First-principles data

protolytic elimination of C2H6 from Al(C2H5)3 + PH3 to form Al(C2H5)2(PH2) in the gas phase; ωB97M-V//ωB97X-D3(BJ); enthalpy of reaction at 298 K -57.4 kJ mol⁻¹; ΔG_rxn (100 °C, 1 bar) -59.3 kJ mol⁻¹; ΔG_rxn (200 °C, 1 bar) -60.3 kJ mol⁻¹; ΔG_rxn (300 °C, 1 bar) -61.4 kJ mol⁻¹; ΔG_rxn (400 °C, 1 bar) -62.4 kJ mol⁻¹
gas-phase ligand-exchange reaction MoH(O)2Br + AlH3 → MoH2(O)2 + AlH2Br; PW6B95-D3(BJ)//ωB97X-D3(BJ) (remark: not checked against measurements); enthalpy of reaction at 298 K -5.0 kJ mol⁻¹